DFT results

- In<sub>5</sub>N<sub>2</sub>PAs<sub>2</sub> (R3m): DFT-PBEsol (remark: without LO-TO splitting) highest-frequency Γ mode without LO–TO splitting 506 1/cm
- InB<sub>3</sub>PSb<sub>3</sub> (Pmm2): DFT (r2SCAN) (remark: without LO-TO splitting) highest-frequency Γ mode without LO–TO splitting 682 1/cm
- NiHf (P2<sub>1</sub>/m): hybrid DFT (HSE06) (remark: without LO-TO splitting) highest-frequency Γ mode without LO–TO splitting 219 1/cm
- Zr<sub>2</sub>AgAuZn<sub>2</sub> (P-6m2), under 7.5 GPa pressure: PET-MAD-S 1.6 (machine-learned potential) (remark: without LO-TO splitting) highest-frequency Γ mode without LO–TO splitting 246 1/cm